Simulation summary

| Compound | Symmetry | Case | Method | ⁶⁹Ga nuclear quadrupole coupling eQV_zz/h [MHz] | Site spin magnetisation (Voronoi-cell integration) [electrons] |
|---|---|---|---|---|---|
| hexagonal GaN | - | fluorine interstitial adjacent to the fluorine interstitial, charge -1, spin 1/2, about Cs symmetry, nucleus: Ga with 4 N at 1.92 to 1.95 Å, 4.02 Å from the atom with the most spin, mean of 2 alike | r2SCAN on HSE06 geometries | -4.58 | 0.001 |
| monoclinic indium gallium zinc oxide (InGaZnO4) | P2/m | zinc on the gallium site adjacent to zinc on the gallium site, Ga and Zn ordered in rows, charge -1, spin 1/2, about Cs symmetry, nucleus: Ga with 5 O at 1.88 to 2.03 Å, 4.0 Å from the atom with the most spin, mean of 2 alike | PBEsol on HSE06 geometries | -3.16 | 0.000 |